With r2SCAN, we obtain for tetragonal AlNi7As2Te2 [#139] a states at the Fermi level per eV per atom of its element (Ni 3d) of 0.28, a states at the Fermi level per eV per atom of its element (Al 3p) of 0.11, a states at the Fermi level per eV per atom of its element (As 4s) of 0.013, a states at the Fermi level per eV per atom of its element (As 4p) of 0.24, a states at the Fermi level per eV per atom of its element (Te 5s) of 0.031 and a states at the Fermi level per eV per atom of its element (Te 5p) of 0.46.

With r2SCAN, we obtain for tetragonal InPdLa2 [#123] a mean Bader charge (La) of 1.28 e, a mean Bader charge (Pd) of -1.45 e and a mean Bader charge (In) of -1.11 e.

With r2SCAN, we obtain for Sr2Sn3 [P4/mbm] an interband ε2 (0.5 eV) of 39, an interband ε2 (0.75 eV) of 24, an interband ε2 (1 eV) of 20, an interband ε2 (1.25 eV) of 24, an interband ε2 (1.5 eV) of 25 and an interband ε2 (2 eV) of 17.

With r2SCAN+rVV10, we obtain for C12H16Br2CuN2O3 [P-1] a mean Bader charge (N) of -1.33 e, a mean Bader charge (H) of 0.22 e, a mean Bader charge (Cu) of 1.09 e, a mean Bader charge (C) of 0.24 e, a mean Bader charge (O) of -1.20 e and a mean Bader charge (Br) of -0.65 e.